Computed values

Q: What does DFT-PBEsol give for BaSr3Zn8Al2Sn6 (Fmm2)?
A: The mixing energy relative to Ba2Zn4AlSn3 and Sr2Zn4AlSn3 in the P-4m2 structure is 1.867 meV atom⁻¹.

Task: estimate the DFT (LDA) result for Sn3AlZn4SrBa (I2_12_12_1, No. 24) (remark: doubtful: it includes the strain energy of another functional's geometry).
Answer: mixing energy relative to Ba2Zn4AlSn3 and Sr2Zn4AlSn3 in the P-4m2 structure 3.467 meV atom⁻¹